First-principles data

Q: What does MACE-MPA-0 (machine-learned potential) give for rhombohedral Y₅Sc₃Sb₈ (#166)?
A: The lowest q = 0 optical phonon frequency ν_opt (minus sign if imaginary) is 59.45 cm-1.

Task: estimate the GGA-PBEsol result for rhombohedral CdSiCl₆ (#148).
Answer: lowest q = 0 optical phonon frequency ν_opt (minus sign if imaginary) 69.27 cm-1

Q: What does GGA-PBEsol give for tetragonal CoRu₂Pd (#123)?
A: The lowest q = 0 optical phonon frequency ν_opt (minus sign if imaginary) is 131.2 cm-1.

Q: What does SevenNet-0 (machine-learned potential) give for BaSrGe4 (P2/m)?
A: The lowest q = 0 optical phonon frequency ν_opt (minus sign if imaginary) is 30.58 cm-1.

Task: estimate the PET-OMat-S (machine-learned potential) result for cubic Mn₂CoPb (#216).
Answer: lowest q = 0 optical phonon frequency ν_opt (minus sign if imaginary) 135.6 cm-1

Task: estimate the MACE-MPA-0 (machine-learned potential) result for Lu2VNiO6 (R-3).
Answer: lowest q = 0 optical phonon frequency ν_opt (minus sign if imaginary) 114.5 cm-1

Task: estimate the MACE-MPA-0 (machine-learned potential) result for tetragonal GeTe₃ (#123).
Answer: lowest q = 0 optical phonon frequency ν_opt (minus sign if imaginary) -65.80 cm-1

Q: What does rVV10 give for MgCd2Cl6 (C2/m)?
A: The lowest q = 0 optical phonon frequency ν_opt (minus sign if imaginary) is 37.91 cm-1.

Q: What does GGA-PBEsol give for rhombohedral ordered Cs₀.₂₅Rb₀.₇₅GdS₂ (#166)?
A: The lowest q = 0 optical phonon frequency ν_opt (minus sign if imaginary) is 56.24 cm-1.

Q: What does MACE-MPA-0 (machine-learned potential) give for orthorhombic ordered PbS₀.₂Te₀.₈ (#44)?
A: The lowest q = 0 optical phonon frequency ν_opt (minus sign if imaginary) is 19.64 cm-1.

Q: What does r2SCAN meta-GGA give for cubic Ti₃Pt (#221)?
A: The lowest q = 0 optical phonon frequency ν_opt (minus sign if imaginary) is 102.1 cm-1.

Q: What does PET-OMat-S (machine-learned potential) give for hexagonal Ti₆NiBi₂ (#189)?
A: The lowest q = 0 optical phonon frequency ν_opt (minus sign if imaginary) is 72.17 cm-1.

Task: estimate the GGA-PBEsol result for trigonal ScInAl₂O₆ (#164).
Answer: lowest q = 0 optical phonon frequency ν_opt (minus sign if imaginary) 109.5 cm-1, ε_∞ (isotropic average) 4.027, zero-frequency electronic refractive index (directional average) 2.007 and birefringence n_∥ − n_⊥ relative to the optic axis -0.068

Task: estimate the PET-MAD-S 1.6+D3(BJ) (machine-learned potential) result for orthorhombic C₅H₃At₂N (#42).
Answer: lowest q = 0 optical phonon frequency ν_opt (minus sign if imaginary) 34.85 cm-1

Q: What does PET-OMat-S (machine-learned potential) give for RhPt3 (Pm-3m) (-1.2% biaxial strain in the (001) plane)?
A: The lowest q = 0 optical phonon frequency ν_opt (minus sign if imaginary) is 115.1 cm-1.

Q: What does MACE-MPA-0 (machine-learned potential) give for monoclinic In₅GaSb₃As₃ (#8)?
A: The lowest q = 0 optical phonon frequency ν_opt (minus sign if imaginary) is 37.00 cm-1.

Task: estimate the GGA-PBEsol result for tetragonal MnFe₃Ga₄ (#123).
Answer: lowest q = 0 optical phonon frequency ν_opt (minus sign if imaginary) 98.54 cm-1

Task: estimate the PET-MAD-S 1.6+D3(BJ) (machine-learned potential) result for In4Ga2Te3Se3 (P3m1).
Answer: lowest q = 0 optical phonon frequency ν_opt (minus sign if imaginary) 14.39 cm-1

Q: What does MACE-MPA-0 (machine-learned potential) give for V2Cu3 (I4/mmm)?
A: The lowest q = 0 optical phonon frequency ν_opt (minus sign if imaginary) is 98.19 cm-1.

Task: estimate the SevenNet-0 (machine-learned potential) result for tetragonal K₂BaPtO₄ (#119).
Answer: lowest q = 0 optical phonon frequency ν_opt (minus sign if imaginary) 69.42 cm-1

Q: What does EAM (force field) give for Fe7Ni (P2/m)?
A: The lowest q = 0 optical phonon frequency ν_opt (minus sign if imaginary) is 73.46 cm-1.

Q: What does SevenNet-l3i5 (machine-learned potential) give for rhombohedral VTa₂SiC₄ (#160)?
A: The lowest q = 0 optical phonon frequency ν_opt (minus sign if imaginary) is 88.46 cm-1.

Q: What does r2SCAN meta-GGA give for orthorhombic Ga₄AlInN₆ (#65) (+1.6% [001] uniaxial strain, lateral dimensions fixed)?
A: The lowest q = 0 optical phonon frequency ν_opt (minus sign if imaginary) is -101.6 cm-1.

Task: estimate the GGA-PBEsol result for tetragonal Pd₂CuGa (#123) ((001) biaxial strain, ε = +1.6%).
Answer: lowest q = 0 optical phonon frequency ν_opt (minus sign if imaginary) 104.5 cm-1